Calculated properties

* wurtzite GaN with Mg on 8.33% of the cation sites and Hf on 8.33% of the cation sites, (0001) film at +2% biaxial strain, one quasi-random Ga40Mg4Hf4N48 cell: r2SCAN+rVV10 average bond length l_av of Hf 2.057 Å